DFT results

[G0W0 from r2SCAN (with r2SCAN's spin-orbit coupling added)] BiBeO2Cl in C2221: computed lowest direct energy gap at the G0W0 level including spin–orbit interaction = 4.18 eV, smallest vertical gap minus band gap by single-shot GW including spin-orbit effects = 0.38 eV
[G0W0 from r2SCAN (with r2SCAN's spin-orbit coupling added)] BaCaIrH5 in P4/nmm: computed lowest direct energy gap at the G0W0 level including spin–orbit interaction = 1.26 eV, smallest vertical gap minus band gap by single-shot GW including spin-orbit effects = 0.00 eV
[G0W0 from r2SCAN (with r2SCAN's spin-orbit coupling added)] CsTl3F4 in Cm: computed lowest direct energy gap at the G0W0 level including spin–orbit interaction = 5.04 eV, smallest vertical gap minus band gap by single-shot GW including spin-orbit effects = 0.00 eV
[G0W0 from r2SCAN (with r2SCAN's spin-orbit coupling added)] TlLuS2 in R-3m: computed lowest direct energy gap at the G0W0 level including spin–orbit interaction = 3.43 eV, smallest vertical gap minus band gap by single-shot GW including spin-orbit effects = 1.49 eV
[G0W0 from r2SCAN (with r2SCAN's spin-orbit coupling added)] Sr2ScSbO6 in R-3: computed lowest direct energy gap at the G0W0 level including spin–orbit interaction = 6.64 eV, smallest vertical gap minus band gap by single-shot GW including spin-orbit effects = 0.05 eV
[G0W0 from r2SCAN (with r2SCAN's spin-orbit coupling added)] KIOF4 in P1: computed lowest direct energy gap at the G0W0 level including spin–orbit interaction = 8.68 eV, smallest vertical gap minus band gap by single-shot GW including spin-orbit effects = 0.17 eV
[G0W0 from r2SCAN (with r2SCAN's spin-orbit coupling added)] Ba2BiTaO6 in R-3: computed lowest direct energy gap at the G0W0 level including spin–orbit interaction = 3.35 eV, smallest vertical gap minus band gap by single-shot GW including spin-orbit effects = 0.04 eV
[G0W0 from r2SCAN (with r2SCAN's spin-orbit coupling added)] PdBrCl in P21: computed lowest direct energy gap at the G0W0 level including spin–orbit interaction = 1.99 eV, smallest vertical gap minus band gap by single-shot GW including spin-orbit effects = 0.31 eV
[G0W0 from r2SCAN (with r2SCAN's spin-orbit coupling added)] TlInCl2 in Pnma: computed lowest direct energy gap at the G0W0 level including spin–orbit interaction = 2.97 eV, smallest vertical gap minus band gap by single-shot GW including spin-orbit effects = 0.11 eV
[G0W0 from r2SCAN (with r2SCAN's spin-orbit coupling added)] Na2TeI6 in R-3: computed lowest direct energy gap at the G0W0 level including spin–orbit interaction = 2.91 eV, smallest vertical gap minus band gap by single-shot GW including spin-orbit effects = 0.14 eV
[G0W0 from r2SCAN (with r2SCAN's spin-orbit coupling added)] Au2BrCl in I41md: computed lowest direct energy gap at the G0W0 level including spin–orbit interaction = 2.51 eV, smallest vertical gap minus band gap by single-shot GW including spin-orbit effects = 0.00 eV
[G0W0 from r2SCAN (with r2SCAN's spin-orbit coupling added)] SrCdHf2O6 in R3: computed lowest direct energy gap at the G0W0 level including spin–orbit interaction = 4.84 eV, smallest vertical gap minus band gap by single-shot GW including spin-orbit effects = 0.07 eV
[G0W0 from r2SCAN (with r2SCAN's spin-orbit coupling added)] HgF2 in P-6m2: computed lowest direct energy gap at the G0W0 level including spin–orbit interaction = 2.21 eV, smallest vertical gap minus band gap by single-shot GW including spin-orbit effects = 0.00 eV
[G0W0 from r2SCAN (with r2SCAN's spin-orbit coupling added)] Ba3P2Se8 in P-3m1: computed lowest direct energy gap at the G0W0 level including spin–orbit interaction = 2.08 eV
[G0W0 from r2SCAN (with r2SCAN's spin-orbit coupling added)] CaBiO2Cl in P21/m: computed lowest direct energy gap at the G0W0 level including spin–orbit interaction = 5.49 eV, smallest vertical gap minus band gap by single-shot GW including spin-orbit effects = 0.41 eV